First-principles data

| compound | space group | theory | total magnetic moment per atom [μB/atom] |
|---|---|---|---|
| Zn2Al2PN5 | Pmmn | r2SCAN+rVV10 | 0.0 |
| Sr3Ti2TcO9 | C2/c | r2SCAN+U | 0.0 |
| CoRh3O6 | R-3m | r2SCAN+U | 0.0 |
| SiB2CS2 | R-3m | r2SCAN+rVV10 | 0.0 |
| NbN | P-62m | DFT-r2SCAN | 0.0 |
| In2AlAsP2 | P2 | r2SCAN+rVV10 | 0.0 |
| HfTaW2 | P3m1 | DFT-r2SCAN | 0.0 |
| NaNbO3 | I-42d | DFT-r2SCAN | 0.0 |
| WNi | I4_1/amd | DFT-r2SCAN | 0.5 |
| Ba4CaGe | P21/m | DFT-r2SCAN | 0.0 |
| Na2TeI6 | Fddd | r2SCAN+rVV10 | 0.0 |
| YGaMoO6 | P2_1 | DFT-r2SCAN | 0.0 |